According to r2SCAN+rVV10, polar orthorhombic (Pca21) Hf0.5Zr0.5O2 with Si on 6.25% of the cation sites (clamped to the polar phase's (111) plane at -2% biaxial strain, in its own lowest orientation, one quasi-random Hf15Zr15Si2O64 cell) has an effective coordination number of oxygen of 3.1 and an average first-shell bond length of O of 2.075 Å.

According to r2SCAN+rVV10, 6.25 cat.% Al + 3.12 cat.% Ti co-doped tetragonal HfO2 (P42/nmc) with compensating O vacancies on 1.56% of O sites (no applied stress, one SQS realization with cell contents Hf29Al2TiO63) (remark: the tetragonal cell is distorted, and is tetragonal only on average) has an effective coordination number of oxygen of 3.2 and an average first-shell bond length of O of 2.095 Å.

At the r2SCAN+rVV10 level, Ca-doped, O-deficient tetragonal Hf0.5Zr0.5O2 (P42/nmc) with Ca on 3.12% of cation sites and compensating vacancies on 1.56% of O sites (polar-phase (001) in-plane lattice, ε_∥ = -1%, this phase in its lowest-energy epitaxial orientation, single quasirandom Zr16Hf15CaO63 supercell) shows an effective coordination number of oxygen of 3.3 and an average first-shell bond length of O of 2.143 Å.

At the r2SCAN+rVV10 level, tetragonal (P42/nmc) HfO2 co-doped with 6.25 at.% La and 6.25 at.% Nb (cation basis) (polar-phase (001) in-plane lattice, ε_∥ = -2%, this phase in its lowest-energy epitaxial orientation, single quasirandom Hf28La2Nb2O64 supercell) (remark: the tetragonal cell is distorted, and is tetragonal only on average) shows an effective coordination number of oxygen of 3.1 and an average first-shell bond length of O of 2.113 Å.

According to r2SCAN+rVV10, O-deficient, Co-doped monoclinic Hf0.5Zr0.5O2 (P21/c), 9.38% of cation sites holding Co and 4.69% of O sites empty for charge neutrality (no applied stress, one SQS realization with cell contents Zr15Hf14Co3O61) has an effective coordination number of oxygen of 3.4 and an average first-shell bond length of O of 2.124 Å.

According to r2SCAN+rVV10, dual cation-doped m-HfO2 (P21/c) with Gd on 6.25% and Sc on 6.25% of cation sites and charge-compensating vacancies on 3.12% of O sites (no applied stress, one SQS realization with cell contents Hf28Gd2Sc2O62) has an effective coordination number of oxygen of 3.4 and an average first-shell bond length of O of 2.128 Å.

According to r2SCAN+rVV10, Zn/Mo co-substituted Pca2₁ ZrO2 (Zn on 3.12% of cation sites, Mo on 3.12% of cation sites) (no applied stress, one SQS realization with cell contents Zr30ZnMoO64) has an effective coordination number of oxygen of 3.3 and an average first-shell bond length of O of 2.131 Å.

At the r2SCAN+rVV10 level, polar orthorhombic (Pca21) Hf0.5Zr0.5O2 with Ce on 6.25% of the cation sites ((111) film at +1% biaxial strain, one quasi-random Hf15Zr15Ce2O64 cell) shows an effective coordination number of oxygen of 3.4 and an average first-shell bond length of O of 2.152 Å.

According to r2SCAN+rVV10, the antipolar Pbca polymorph of ZrO2 co-substituted with aluminum (12.5% of metal sites) and silicon (6.25% of metal sites) and compensated by oxygen vacancies (3.12% of oxygen sites) (no applied stress, one SQS realization with cell contents Zr26Al4Si2O62) has an effective coordination number of oxygen of 3.0 and an average first-shell bond length of O of 2.045 Å.

At the r2SCAN+rVV10 level, the polar Pca2₁ phase of Hf0.5Zr0.5O2 with 12.5 cat.% Nb and N on 6.25% of anion sites (no applied stress, one SQS realization with cell contents Hf14Zr14Nb4O60N4) shows an effective coordination number of oxygen of 3.4, an average first-shell bond length of O of 2.130 Å, an effective coordination number of nitrogen of 3.6 and an average first-shell bond length of N of 2.094 Å.